Calculated properties

Crystal; Symmetry; Functional; Result
Ba7Pd4Pt; Cm; r2SCAN; DOS at EF with SOC 0.51 per eV per atom
Zr2Ni3PtSi4; P-4m2; r2SCAN; "DOS at EF with SOC 0.40 per eV per atom; E_coh (SOC) 5.73 eV per atom"
WNi2RhPt2; Pmc2_1; r2SCAN; "DOS at EF with SOC 0.83 per eV per atom; E_coh (SOC) 5.51 eV per atom"
Au2AlSn; P2_1/m; r2SCAN; DOS at EF with SOC 0.31 per eV per atom